Simulation summary

Calculations on F-43m AlAs(100) on Fd-3m C(100) with r2SCAN+rVV10 with HSE06 band edges yield a valence band lineup (AlAs measured from C) of 0.19 eV and a conduction band lineup (AlAs measured from C) of -3.14 eV.
With r2SCAN with hybrid band edges, we obtain for an a-TiO2/SiGe gate stack (remark: a learned potential made the glass; this method failed its lab check) a conduction-band offset ΔEc (TiO2 relative to SiGe) of 0.587 eV.
Calculations on tetragonal La5InS8 [I-4, #82] with GW (G0W0 from r2SCAN) yield a calculated bandgap energy of 1.83 eV.
Calculations on hexagonal Y2Sc6Zr [P6/mmm, #191] with DFT-r2SCAN yield a principal component of the electric field gradient at the yttrium site of 6.90 ×10²¹ V/m², a η of the EFG at Y of 0.48, a principal component of the electric field gradient at the scandium site of 2.06 ×10²¹ V/m², a η of the EFG at Sc of 0.24, an abs(CQ) for Sc of 10.9 MHz and a highest zero-field quadrupole resonance frequency of the Sc nuclei of 2.33 MHz.
Calculations on tetragonal CrRhIr [I4mm, #107] with DFT-r2SCAN yield a principal component of the electric field gradient at the iridium site of 5.30 ×10²¹ V/m², a η of the EFG at Ir of 0.42, an abs(CQ) for Ir of 105 MHz and a highest zero-field quadrupole resonance frequency of the Ir nuclei of 53.8 MHz.
Calculations on antisite Sn on the Zn sublattice (Sn(Zn)) in ilmenite-type ZnSnO3 [R-3, #148] (optimal growth conditions for forming the defect) with r2SCAN with HSE06 band edges (remark: further charges may be stable) yield a defect formation energy at the valence band maximum (q = 0) of 0.80 eV.
Calculations on an a-Nb0.8Ti0.2O2.4/1L-WS2 gate stack with DFT-r2SCAN (remark: a learned potential made the glass; this method failed its lab check) yield a ρ (insulator) of 3.689 g/cc and an optical permittivity of the dielectric of 4.135.
Calculations on monoclinic CrP2O6 [C2/c, #15] with r2SCAN + spin-orbit coupling yield a magnetocrystalline anisotropy constant of 0.012 MJ/m³ and a magnetic anisotropy energy (MAE) of 0.0079 meV per magnetic atom.
With r2SCAN with HSE06 band edges, we obtain for an O monovacancy (V(O)) in orthorhombic Rb2MoO2F4 [Ama2, #40] (remark: further charges may be stable) a donor level (+/0) below Ec of 0.83 eV.
Calculations on monoclinic CsMo3O9 [C2/m, #12] with r2SCAN+U shifted to the HSE06 gap yield a direct absorption coefficient at 589 nm of 9.9 per μm.
With DFT-r2SCAN, we obtain for Cd3Al2Si3O12 garnet (temp. 300 K) a phonon frequency below which 50% of the heat is carried of 56 cm^-1 and a phonon frequency below which 90% of the heat is carried of 248 cm^-1.
Calculations on Sc incorporated on the Hf sublattice (Sc(Hf)) in rutile HfO2 (optimal growth conditions for forming the defect) with r2SCAN with HSE06 band edges yield a defect formation energy at the valence band maximum (q = 0) of 1.80 eV and a defect formation energy at the valence band maximum (q = -1) of 2.42 eV.
Calculations on orthorhombic Y2NiPt [Amm2, #38] with DFT-r2SCAN yield a principal component of the electric field gradient at the platinum site of 16.7 ×10²¹ V/m² and a η of the EFG at Pt of 0.68.
With DFT-r2SCAN, we obtain for Co14Mn47P24Sc15 glass (remark: a learned potential made the glass) a S_vib(300 K) of 3.51 k_B per atom and a zero-point vibrational energy of 38.5 meV atom⁻¹.
With DFT-r2SCAN, we obtain for 197Au Mössbauer spectroscopy of tetragonal BaMgAu2Sn [I-4m2, #119] an Au Mössbauer ΔEQ of 2.74 mm/s, a principal component of the electric field gradient at the gold site of 25.7 ×10²¹ V/m² and a η of the EFG at Au of 0.10.
Calculations on the 193Ir Mössbauer spectrum of CoIr3 [P63/mmc] with DFT-r2SCAN yield an Ir Mössbauer ΔEQ of 0.26 mm/s, a principal component of the electric field gradient at the iridium site of 1.61 ×10²¹ V/m² and a η of the EFG at Ir of 0.45.